Simulation summary

1. WMoSe2Te2 in C2/m: r2SCAN+D3(BJ) calculated E_gap 0.7 eV
2. strontium copper arsenide Sr2Cu6As5 in I4/mmm, neutral vacancy on the copper sublattice (VCu) (4-fold site), 26-atom simulation cell, with respect to the elemental phases: PET-MAD-S 1.6 (machine-learned potential) formation enthalpy 0.1 eV
3. Pb3S2Se(100) in Immm, film thickness 4.2 Å: optPBE-vdW (remark: doubtful: it includes the strain energy of another functional's geometry) γ_surf 0.3 J m-2
4. Ni4Cu4Zn in I4/mmm, (001) surface, 7.1 Å film: PET-OMat-S (machine-learned potential) γ_surf 1.9 J m-2